compound & symmetry & system & functional & remark & result & measured \\
\hline
intermetallic FePd$_4$ & R$\bar{3}$m, #166 & - & optB88-vdW & - & density of electronic states g(E) within roughly 0.2 eV on either side of the Fermi level 1.182 states/eV per atom; spin polarization near E$_F$ -23.65 %; largest on-site spin moment 3.024 Bohr magnetons & - \\
WMoGeSi$_3$ & Cm, #8 & - & PBEsol & - & ΔE$_f$ -0.41 eV/atom & - \\
tantalum zirconium niobium silicide TaZr$_2$NbSi$_4$ & Pmmm, #47 & - & PET-MAD-S 1.6 (machine-learned potential) & - & volume 17.0 Å3/atom & - \\
galena (PbS) & Fm$\bar{3}$m, #225 & - & r2SCAN & - & arithmetic mean of the Voigt and Reuss shear moduli 32.28 GPa; E$_{VRH}$ 81.70 GPa; elastic constant C$_{11}$ 138.8 GPa; elastic constant C$_{12}$ 17.64 GPa; elastic constant C$_{44}$ 20.59 GPa & shear modulus 31.9 GPa (galena, 298 K, isotropic average), Young's modulus 68.95 GPa (polycrystal, resonant ultrasound spectroscopy), C11 127 GPa (rock salt, 300 K), C12 29.8 GPa (300 K), C44 25 GPa (single crystal) \\
W3Ag & P2/m & -3% uniaxial strain along [010], other dimensions held & PBE & - & mean nearest-neighbour distance 2.701 angstrom; shortest Ag–X distance (X in the first shell) 2.701 angstrom; maximum distance from Ag to its first-shell neighbors 3.257 angstrom & - \\
FePtPdNi & Pmmm & +0.75% biaxial strain in the (010) plane & PBEsol & - & volume 13.1 Å3/atom & - \\
Na3ScF2Br4 & I4/mmm & - & HSE03 & - & calculated E$_g$ (direct) 4.805 eV & - \\
Gd$_2$SiWO$_8$ & I$\bar{4}$, #82 & - & PBEsol & - & volume 11.9 Å3/atom & - \\
Hg2MgSe2Te & Immm & - & PBE & doubtful: it includes the strain energy of another functional's geometry & ΔE$_f$ -0.32 eV/atom & - \\
ordered WS$_{1.2}$Se$_{0.8}$ & Cm, #8 & -2.4% biaxial strain in the (001) plane & PBE+D3(BJ) & - & volume 17.8 Å3/atom & - \\
Pd2Au3In2Si3 & P2/m & - & PBEsol & doubtful & density of electronic states g(E) within roughly 0.2 eV on either side of the Fermi level 0.337 states/eV per atom & - \\
Ru2PtPdSi4 & Pm & - & MACE-MPA-0 (machine-learned potential) & - & ΔE$_f$ -0.65 eV/atom & - \\